Computed values

Within harmonic transition-state theory on r2SCAN+rVV10//rev-vdW-DF2, CH₂C(ads) → CH₂(ads) + C(ads) on Mo(321) (remark: the same calculation in rev-vdW-DF2 missed its lab check on barriers) is found to have a log10 of the rate constant of the forward reaction in s⁻¹ at 200 °C of 1.3, a log10 of the rate constant of the forward reaction in s⁻¹ at 300 °C of 3.5, a log10 of the rate constant of the forward reaction in s⁻¹ at 400 °C of 5.0 and a log10 kb (s⁻¹ per site, unit coverages) at 300 °C of 3.8.
Within harmonic transition-state theory on RPBE//rev-vdW-DF2, the reaction NH3* → NH2* + H* on Ru(0001) is found to have a log10 of the rate constant of the forward reaction in s⁻¹ at 200 °C of -0.6, a log10 of the rate constant of the forward reaction in s⁻¹ at 300 °C of 1.7, a log10 of the rate constant of the forward reaction in s⁻¹ at 400 °C of 3.2, a log10 kb (s⁻¹ per site, unit coverages) at 300 °C of 1.4 and a log₁₀ of the surface reaction probability per collision from the gas phase at 300 °C of -8.8.